PBEsol on HSE06 geometries gives a Si dangling bond (backed by three Si) (charge 0; spin moment 1 μB; 0.6 Å into the Si from the Si/SiO2 interface at the channel's upper face; nearest its centre are Si at 0.0 Å, Si at 2.3 Å and Si at 2.4 Å) in a stack of ZrO2/SiO2/Si(001) (remark: atoms' shifts narrowly missed their lab check; one small model of the interface) an initial-state Si 2p BE with the defect minus that without it, for one atom 3.7 Å from the defect center of 0.01 eV, an initial-state Si 2p BE with the defect minus that without it, for one atom 3.8 Å from the defect center of 0.01 eV, an initial-state Si 2p BE with the defect minus that without it, for one atom 3.9 Å from the defect center of 0.02 eV, an initial-state O 1s BE with the defect minus that without it, for one atom 4.0 Å from the defect center of 0.01 eV, an average initial-state Si 2p BE shift due to the defect for 4 atoms 4.1 Å from its center of 0.01 eV and an initial-state O 1s BE with the defect minus that without it, for one atom 4.2 Å from the defect center of 0.00 eV.

PBEsol on HSE06 geometries predicts that a Si dangling bond (backed by three Si) (charge -1; 0.2 Å into the Si from the Si/SiO2 interface at the channel's upper face; nearest its centre are Si at 0.0 Å, Si at 2.4 Å and Si at 2.4 Å) in a stack of Hf0.5Zr0.5O2/SiO2/Si(001) (remark: atoms' shifts narrowly missed their lab check; one small model of the interface) has an initial-state Si 2p BE with the defect minus that without it, for one atom 0.0 Å from the defect center of -0.99 eV, a defect-induced chemical shift of the silicon 2p binding energy (initial state, one atom, lower-valued of 2 environments at 2.4 Å from the defect centre) of -0.53 eV, a defect-induced initial-state Si 2p binding-energy shift averaged over 2 atoms 2.4 Å from the defect center (higher-valued of 2 site types at that distance) of -0.42 eV, an initial-state O 1s BE with the defect minus that without it, for one atom 3.4 Å from the defect center of -0.45 eV, an initial-state Si 2p BE with the defect minus that without it, for one atom 3.7 Å from the defect center of -0.37 eV and an initial-state Si 2p BE with the defect minus that without it, for one atom 3.8 Å from the defect center of -0.37 eV.

PBEsol on HSE06 geometries predicts that a Si dangling bond (backed by two Si and one O) with added Cl (charge 0; 0.4 Å into the amorphous SiO2 from the Si/SiO2 interface at the channel's lower face; nearest its centre are Cl at 1.0 Å, Si at 1.0 Å and O at 2.2 Å) in a stack of HfO2/SiO2 (La-doped) on Si(001) (remark: atoms' shifts narrowly missed their lab check; one small model of the interface) has an average initial-state Si 2p BE shift due to the defect for 2 atoms 4.9 Å from its center of -0.01 eV.

PBEsol on HSE06 geometries gives a Si dangling bond (backed by three Si, a model of the Pb1 centre) with added SH (charge 0; 0.4 Å into the Si from the interface; nearest its centre are S at 0.8 Å, H at 1.2 Å and Si at 1.5 Å) in a stack of Si4O5N2 on Si(001) (remark: atoms' shifts narrowly missed their lab check; one small model of the interface) an initial-state Si 2p BE with the defect minus that without it, for one atom 3.8 Å from the defect center of 0.05 eV, an initial-state Si 2p BE with the defect minus that without it, for one atom 3.9 Å from the defect center of 0.09 eV, an average initial-state Si 2p BE shift due to the defect for 2 atoms 4.0 Å from its center of 0.03 eV, an initial-state O 1s BE with the defect minus that without it, for one atom 4.4 Å from the defect center of 0.07 eV and an initial-state Si 2p BE with the defect minus that without it, for one atom 4.8 Å from the defect center of 0.07 eV.

PBEsol on HSE06 geometries predicts that an N vacancy (charge -1; 4.0 Å into the amorphous Si3N4 from the interface at the N face (000-1) of Al0.25Ga0.75N; nearest its centre are Si at 1.3 Å, Si at 2.1 Å and N at 2.3 Å) in a stack of slab of Al0.25Ga0.75N with Si3N4-covered polar faces (remark: atoms' shifts narrowly missed their lab check; one small model of the interface; a bond of the stack has broken) has an initial-state Si 2p BE with the defect minus that without it, for one atom 1.3 Å from the defect center of -0.06 eV, an initial-state Si 2p BE with the defect minus that without it, for one atom 2.1 Å from the defect center of -0.50 eV, a defect-induced chemical shift of the nitrogen 1s binding energy (initial state, one atom, lower-valued of 2 environments at 2.3 Å from the defect centre) of -0.40 eV, a defect-induced N 1s core-level binding energy shift (initial-state approximation, single atom at 2.3 Å from the defect centre, higher-valued of 2 groups there) of -0.20 eV, an initial-state N 1s BE with the defect minus that without it, for one atom 2.6 Å from the defect center of -0.29 eV and an initial-state N 1s BE with the defect minus that without it, for one atom 2.7 Å from the defect center of -0.27 eV.